## monoclinic CaFO4Ru (C2/m)
DFT-PBEsol results
average volume per atom: 17.0 Å3/atom

## CsCl3 (R-3m)
r2SCAN+rVV10+SOC results
remark: doubtful
directionally averaged hole effective mass (harmonic mean): 3.823 m₀

## trigonal CdS6Se2Zn7 (P3m1)
PET-OMAD-S (machine-learned potential) results
C44: 25.04 GPa
ν (Hill average): 0.315
polycrystalline longitudinal sound velocity: 4.864 km/s
speed of sound (shear waves, polycrystal): 2.528 km/s
Debye temperature Θ_D from the average sound velocity: 307.1 K

## monoclinic BaGa2Ni2 (C2/m)
rSCAN results
remark: doubtful: it includes the strain energy of another functional's geometry
ΔE_f: -0.35 eV/atom

## BaTi2O5 (C2)
optPBE-vdW results
ΔE_f: -3.37 eV/atom

## tetragonal CoRhSi4 (P4/mmm)
DFT-r2SCAN results
bulk modulus B_0: 190 GPa

## cubic AgCuInMg (F-43m)
PET-MAD-S 1.6 (machine-learned potential) results
bulk modulus B_0: 81 GPa

## cubic AlCa3O (Pm-3m)
PBEsol+D3(BJ) results
ΔE_f: -1.41 eV/atom